{"compound": "fluorinated ZnO(10-10) surface of wurtzite, 11.9 F per nm²", "system": "surface Zn atom (bonded to 2 F and O, and to I of the adsorbate; 1.3 Å below the adsorbate-free surface's top heavy atom) beside reacted SiH2I2 (split into FH2ISi (with F from the slab, with no bond to the surface) and I (on Zn)), surface concentration Γ = 0.75 nm⁻²", "method": "r2SCAN ΔSCF on r2SCAN+rVV10 geometries", "remark": "its lab check passed, but had no case like this; the surface is metastable, as it has a lower form; other products may be lower", "ΔBE(Zn 2p3/2) vs. the substrate peak [eV]": 0.75, "initial-state component of the Zn 2p3/2 binding energy shift with respect to the substrate line [eV]": 0.38, "relaxation contribution to the Zn 2p3/2 chemical shift with respect to the substrate peak [eV]": 0.37}